Simulation summary

crystal, space group, theory, remark, net spin moment [μ_B/atom], lab value
LaCrGeO5, "C2/c, #15", r2SCAN, -, 0.0, -
CrSnSeO4, P-1, r2SCAN+U+rVV10, -, 0.0, -
Li5AgHg3Sb4, P-43m, r2SCAN+rVV10, -, 0.0, -
MgNb3Fe2Co2Al16, "P4/mmm, #123", r2SCAN, -, 0.0, -
BaSr2Mn4Hg2As4, "Cmmm, #65", r2SCAN, -, 0.0, -
SmMo2Fe10, "Immm, #71", r2SCAN, 4f moments left out, 1.8, "SmMo2Fe10 (ThMn12 type, I4/mmm): saturation moment per atom 0.8062 μB (293 K)"
LiAlW2N4, "Pnnm, #58", r2SCAN, -, 0.0, -
FeCoAl4, "P4/mmm, #123", r2SCAN, -, 0.3, -
ZnSc2CrO6, "Ibca, #73", r2SCAN+U, the magnetic order is undecided, 0.2, -
RuIrTaSe6, "P-31c, #163", r2SCAN+rVV10, -, 0.0, -
NaMnP, "R-3m, #166", r2SCAN, -, 0.0, -
MgAu, P42/mmc, r2SCAN, -, 0.0, -
Pd4Hg4CdTe, "P-4m2, #115", r2SCAN+rVV10, -, 0.0, -
BiInNbTe5, P-1, r2SCAN+rVV10, the magnetic order is undecided, 0.1, -
Ag2NbO3, "Pma2, #28", r2SCAN, -, 0.0, -
BaBiSbSe2, Pm, r2SCAN, -, 0.0, -